A C atom (in C7H13HfN2; bonded to H, 2 C and Hf; one of 5 alike) of the adsorbed product of the step O-Hf(C5H5)(NMe2)2* + NH3 → O-Hf(C5H5)(NH2)(NMe2)* + HNMe2 (earlier: HfCp(NMe2)3 binds at O-H and loses NMe2 as HNMe2) on hydroxylated α-cristobalite SiO2(101) (single silanols, 4.9 OH/nm²) (adsorption density 0.61 nm⁻²) was studied in r2SCAN ΔSCF on r2SCAN+rVV10 geometries (remark: not checked against measurements; the product may have lower forms), where its BE(C 1s) − BE(C 1s of C bonded to H, 2 C and Hf in gaseous HfCp(NMe2)3) equals 0.63 eV, its initial-state part of the C 1s shift (relative to C bonded to H, 2 C and Hf in gaseous HfCp(NMe2)3) equals 1.06 eV and its final-state (screening) part of the C 1s shift (relative to C bonded to H, 2 C and Hf in gaseous HfCp(NMe2)3) equals -0.43 eV.

Within PBEsol on HSE06 geometries, S incorporated on the O sublattice in InGaZnO4 [P2/m] (Ga and Zn ordered in rows, charge +1, spin 1/2, on the O site with 2 Ga and 2 Zn at a mean 2.03 Å, about Cs symmetry, nucleus: Ga with 3 O at 1.82 to 1.89 Å and 1 S at 2.25 Å, 2.25 Å from the atom with the most spin, mean of 2 alike) (remark: this charge is never the stable one; the isotropic part lacks core polarization) is found to have a Fermi contact term for ⁶⁹Ga of -28.8 MHz and a Ga-69 dipolar hyperfine constant A_dip (A∥ = A_iso + 2A_dip) of -0.78 MHz.

Within RPBE ΔSCF on r2SCAN+rVV10 geometries, a surface Co atom (bonded to 7 Si, and to Al of the adsorbate; 0.6 Å below the adsorbate-free surface's top heavy atom; one of 3 alike) beside reacted AlEt3 (split into C2H5Al (on Co and Si) and 2 × C2H5 (on Si)) on bare CoSi2(111), ending in a Si-Co-Si trilayer (coverage 0.91 per nm²) (remark: its lab check passed, but had no case like this; other products may be lower) is found to have a cobalt 2p3/2 core-electron binding energy shift (ΔCEBE) from the same level in the substrate of -0.32 eV.

an AbC AbC-stacked parallel HfSe2-on-ZrSe2 heterobilayer (stacking written from the bottom layer up, anion sites capitalized, lattice mismatch fully accommodated by strain) was studied in optB86b-vdW (remark: not checked against measurements), where its potential step (top vacuum minus bottom vacuum) equals 52.5 mV, its interlayer shear frequency ω_S in the rigid-layer model equals 16.9 cm^-1 and its rigid-layer LBM frequency equals 31.0 cm^-1.

Within r2SCAN+rVV10, a gain peak (mostly the N-H stretch of weakly hydrogen-bonded NH2 bonded to Hf and Si; the lower in wavenumber of 2 such) in the infrared difference spectrum (after less before, reacting groups only, field normal to the surface, 20 cm-1 line width) of the step N-HfCl3* + NH3 → N-HfCl2(NH2)* + HCl (earlier: HfCl4 binds at N-H and loses Cl as HCl) on (0001) surface of β-Si3N4 bearing 6.0 NH2 and 6.0 NH per square nanometer (slab model with a cell area of 1.5 nm²) (remark: such values missed their lab check in r2SCAN+rVV10; the product may have lower forms) is found to have a band position (harmonic approximation) of 3364 cm^-1.

a stack of HfO2/SiO2 on Si(001) (model 2) (interface 3, the second interface of SiO2 with HfO2) was studied in HISS (remark: one small model of the interface; the same calculation in HSE06 missed its lab check), where its hole barrier from the VBM of amorphous SiO2 to the VBM of amorphous HfO2 (valence band offset) equals -0.97 eV and its height of the amorphous HfO2 conduction band edge above that of amorphous SiO2 equals -1.22 eV.

the gas-phase reaction SnH3(OMe) → SnH2 + MeOH was studied in ωB97M(2)//PBE0-D3(BJ) (remark: not checked against measurements), where its reaction enthalpy ΔH_r at T = 298 K equals 96.3 kJ/mol.

Si-O bond breaking by F⁻(aq) in SiO2 modeled as a Si(OH)3-OSiF3 cluster (plus 3 explicit H2O, etchant conc. 1 M, proceeding associatively) was studied in ωB97M-V/SMD//B3LYP-D4 (remark: this method missed its lab check), where its ΔG‡ at 25 °C (maximum rise in G from the reactants or any prior minimum) equals 24.4 kJ/mol, its log10 of the reaction rate per bond in 1/s from the Eyring equation at 25 °C with 1 M etchant equals 8.5 and its log_10 of the per-bond second-order Eyring rate constant (M⁻¹ s⁻¹) at 25 °C in the dilute limit equals 8.5.

Within PBEsol, the vacancy-Si pair (V(In)–Si(In)) in cubic In2O3 (lowest-energy state along the hop path) (remark: a rival form or path lies close; not checked against measurements) is found to have a defect relaxation volume in charge state -2 at E_F = E_VBM of -0.9 Å3 and an Ω_rel for q = -2 with E_F at the conduction-band minimum of -11.5 Å3.

Within CCSD(T)//ωB97X-D3(BJ), the gas-phase dissociative electron attachment e⁻ + RhF(CO)3 → Rh(CO)3 + F⁻ (remark: not checked against measurements) is found to have a thermochemical threshold E_th(0 K) of 1.02 eV.

the reactant complex of the gas-phase ligand exchange Rh(acac)3 + BH3 → RhH(acac)2 + BH2OC(CH3)(CHC(CH3)(O)) (singlet; acac: acetylacetonate) was studied in PW6B95-D3(BJ)//ωB97X-D3(BJ) (remark: not checked against measurements), where its relative enthalpy at 298 K (vs. separated reactants) equals -69.8 kJ/mol.

wurtzite Zn0.67Mg0.33O with Be on 16.7% of the cation sites (stress-free, one quasi-random Zn24Mg16Be8O48 cell, uniform polarization reversal through the layered hexagonal structure) was studied in PBEsol (remark: the same calculation in r2SCAN+rVV10 missed its lab check; real films switch at far lower fields), where its forward-switching intrinsic E_c, from the steepest gradient of the energy–polarization path equals 16.5 MV/cm and its ideal coercive field from the steepest point of the switching energy profile, backward equals 16.5 MV/cm.

The etch step (*Si)2SiF2 + HCl(g) → (*Si)SiClF2 + *SiH (HCl breaking the Si-Si back bond; once the site has reacted with 1 F2) on Si(100)-(2×1), with one F on each dimer atom (1.18 nm² cell) was studied in transition-state theory on HSE06-D3(BJ)//r2SCAN+rVV10 (remark: r2SCAN+rVV10 missed its lab check on barriers), where its log₁₀ of the barrier-crossing rate (s⁻¹ per free site) from the gas phase at 25 °C and 1 Torr equals -23.9, its log₁₀ of the barrier-crossing rate (s⁻¹ per free site) from the gas phase at 250 °C and 1 Torr equals -12.4, its log₁₀ of the barrier-crossing rate (s⁻¹ per free site) from the gas phase at 600 °C and 1 Torr equals -6.1, its log10 of the rate constant in s⁻¹ for passage from the adsorbed state through the TS at 25 °C equals -17.5 and its log10 of the rate constant in s⁻¹ for passage from the adsorbed state through the TS at 250 °C equals -4.9.

A Zn atom (bonded to 5 O at 1.96 to 2.10 Å) in a-In–Ga–Zn–O with cation ratio In:Ga:Zn = 4:2:3 (quenched structure 4, no defects) was studied in r2SCAN with semicore states (remark: such values missed their lab check; a learned potential made the glass), where its ⁶⁷Zn quadrupole coupling constant (C_Q) equals 19.5 MHz.

a single gas-phase pair of neutral In and Cs atoms (lowest state found, φ defined by V(r) = (Z_1Z_2e²/4πε_0r)φ(r)) was studied in scalar-relativistic r2SCAN (remark: not checked against measurements), where its ratio of the interatomic potential to the unscreened nuclear Coulomb repulsion at 2.4 Å equals 0.000106, its ratio of the interatomic potential to the unscreened nuclear Coulomb repulsion at 2.6 Å equals 3.4e-05, its ratio of the interatomic potential to the unscreened nuclear Coulomb repulsion at 2.8 Å equals -8.98e-06 and its ratio of the interatomic potential to the unscreened nuclear Coulomb repulsion at 3 Å equals -3.31e-05.

an isolated pair of neutral K and Ti atoms (lowest electronic state found, spin-unrestricted) was studied in scalar-relativistic PBE0 (remark: unlike r2SCAN's), where its number of unpaired electrons (n_α − n_β) at r = 0.3 Å equals 1.